formula & symmetry & case & functional & remark & result \\
\hline
V$_{5}$S$_{4}$ & I4/m & - & PBEsol+DMFT & - & largest lasting moment of a d shell in the paramagnet 0.243 μB; largest instantaneous moment of a d shell 1.856 μB \\
ZnAl & P4/nmm & neutral O interstitial, 32-atom cell & r2SCAN & - & largest shift of a host atom 0.137 Å \\
La$_{2}$ScInO$_{6}$ & P2$_{1}$/c & zirconium substituting for indium, sublattice concentration 1/4 & r²SCAN+rVV10 & - & theoretical widest gap near the Fermi level 4.589 eV; theoretical gap between filled and empty levels 0.000 eV \\
Sr$_{2}$Zn$_{2}$BiAsF$_{2}$ & Imma & - & SevenNet-0 (machine-learned potential) & doubtful: the cell and its end members may not have kept one structure & energy of mixing from SrZnBiF and SrZnAsF in the P4/nmm structure 17.21 meV/atom \\